First-principles data

Crystal & Case & Theory & Mean Bader charge before the modification (surface Hf bonded to 1 Cl of the added atoms) [e] & Mean Bader charge after the modification (surface Hf bonded to 1 Cl of the added atoms) [e] & Mean length of the intact back bonds to O before the modification (surface Hf bonded to 1 Cl of the added atoms) [Å] & Mean length of the intact back bonds to O after the modification (surface Hf bonded to 1 Cl of the added atoms) [Å] \\
\hline
HCl-exposed hydroxylated m-HfO2(001) (starting surface 7.6 bridging OH/nm², HCl uptake 3.8 per nm²) & 1.05 nm² slab cell & r2SCAN+rVV10 & 2.69 & 2.72 & 2.093 & 2.135 \\